First-principles data

Q: What does r2SCAN+rVV10 give for NiCoSi<sub>2</sub> (Pmc2<sub>1</sub>, No. 26) (+1% equibiaxial strain in (001))?
A: The electronic density of states near the Fermi level (within about 0.2 eV) is 0.312 states/eV per atom.

Q: What does rev-vdW-DF2 give for Ge<sub>2</sub>Ga<sub>2</sub>S<sub>5</sub> (P-3m1, No. 164)?
A: The electronic density of states near the Fermi level (within about 0.2 eV) is 0.101 states/eV per atom.